Simulation summary

DD-r2SCANH predicts that monoclinic Mg2TaN3 (C2/c, no. 15) has a calculated band-gap energy of 3.2 eV. DFT-PBEsol predicts that monoclinic MgWSe4 (P2/c, no. 13) has a Debye temperature from elastic constants of 200.4 K. MACE-MPA-0 (machine-learned potential) gives AlB2-type YSi2 a lowest ω_opt(Γ) (< 0 if imaginary) of 111.1 cm⁻¹. DFT-PBEsol predicts that orthorhombic ordered Sn0.5Ge0.5O2 (Cmmm, no. 65) has a Voigt–Reuss–Hill shear modulus of 105.2 GPa, an isotropic Young's modulus in the Voigt–Reuss–Hill (VRH) scheme of 270.4 GPa, an isotropic Poisson ratio (VRH) of 0.286, a longitudinal wave speed cL in a polycrystal of 7.318 km/s and a transverse sound velocity vt of the polycrystalline aggregate of 4.008 km/s.